First-principles data

With r2SCAN, we obtain for Gd2Ni2Pb in Cmmm, No. 65 a magnetization M of 0.00 μB per atom.
Calculations on LiPaN2 in Fm-3m, No. 225 with r2SCAN+rVV10 yield a magnetization M of 0.00 μB per atom.
With r2SCAN, we obtain for B2 NiBe a magnetization M of 0.00 μB per atom.
With PBE, we obtain for RePt2 in I4/mmm, No. 139 a magnetization M of 0.00 μB per atom.
With r2SCAN, we obtain for LiZnAlF6 in Cmmm, No. 65 a magnetization M of 0.00 μB per atom.
With r2SCAN, we obtain for Fe2AsP in P2_1/m, No. 11 a magnetization M of 0.00 μB per atom.
Calculations on Li2AcRh3 in P6/mmm, No. 191 with r2SCAN (remark: the magnetic order is undecided) yield a magnetization M of 0.00 μB per atom.
With r2SCAN+rVV10, we obtain for Rb2Li4O3 in I4/mmm a magnetization M of 0.00 μB per atom.